MnFeHfSi2 in I-4m2, No. 119; DFT (PBEsol); B_0 191 GPa
Sn2GeSi2 in C2/m, No. 12; r2SCAN meta-GGA; theoretical gap between the highest occupied and lowest unoccupied levels 0.000 eV
MoNi2Si3 in R3m, No. 160, (11-20) surface plane, film 3.7 angstroms in thickness; DFT (PBEsol); mean density of states in a window of roughly ±0.2 eV centred on E_F 0.652 states/eV per atom
Hf5CoZn4 in P4/mmm, No. 123, (110) surface plane, film 4.6 angstroms in thickness; HSE06 hybrid DFT; mean density of states in a window of roughly ±0.2 eV centred on E_F 0.744 states/eV per atom
L12 VPd3, Pd-site Bi (Bi_{Pd}), 1 out of 24; PBEsol+DMFT; largest screened d-shell local moment in the paramagnetic phase 2.106 μ_B; largest instantaneous d-electron local moment 2.644 μ_B
YFeIrSi2 in I-4m2, Mn substituting for Fe, 1 in 5; SCAN+rVV10; mean density of states in a window of roughly ±0.4 eV centred on E_F 0.423 states/eV per atom; spin polarisation near the Fermi level -6.79 %; total spin moment m_s of the cell 2.884 μ_B; largest local spin magnetic moment μ_spin 3.138 μ_B
In6P2As3Sb in P2/m, No. 10, (110) surface plane, film 6.9 angstroms in thickness; DFT-LDA; vacuum work function 4.67 eV
Ti2TaMn3 in P4/mmm, No. 123, (110) surface plane, film 8.4 angstroms in thickness; WC (remark: doubtful); net magnetic moment μ 0.55 μB per atom
Mo2S3Te in C2/m, No. 12, neutral Mo-site vacancy (V_{Mo}) (next to 4 S and 2 Te), 24-atom host supercell, chemical potentials taken from the elemental phases; optB86b-vdW (remark: doubtful: it includes the strain energy of another functional's geometry); energy of formation 4.71 eV
Ti2CoZn in P4/mmm, (110) surface, 6.3 Å film; r²SCAN+rVV10; net magnetic moment μ 0.13 μB per atom
CrRu2Zn in P4/mmm, (110) surface, 6.1 Å film; r2SCAN meta-GGA; ⟨d_NN⟩ 2.454 Å; extent of the slab's atomic coordinates along the surface normal 4.705 Å; shortest nearest-neighbor distance 2.357 Å
V3Al in Cmmm, No. 65, (010) surface plane, film 6.4 angstroms in thickness; HSE06 hybrid DFT; theoretical energy gap 0.00 eV; vs experiment: bulk V3Al (A15, Pm-3n): band gap 0 eV (a metal, no gap)
Ti2CrAg in P4/mmm, Fe substituting for Cr, 25% Fe; SOGGA; mean density of states in a window of roughly ±0.4 eV centred on E_F 0.978 states/eV per atom
Co2PtCu2 in Immm, No. 71, (110) surface plane, film 8.4 angstroms in thickness; DFT (PBEsol); net magnetic moment μ 0.71 μB per atom
MnFe4PdNi4 in P4mm, No. 99; DFT-LDA; mean density of states in a window of roughly ±0.4 eV centred on E_F 1.130 states/eV per atom; spin polarisation near the Fermi level -10.18 %; largest local spin magnetic moment μ_spin 2.581 μ_B
Pt2Au19Cu14 in R-3, No. 148, distant pair; DFT (PBEsol); mean density of states in a window of roughly ±0.4 eV centred on E_F 0.315 states/eV per atom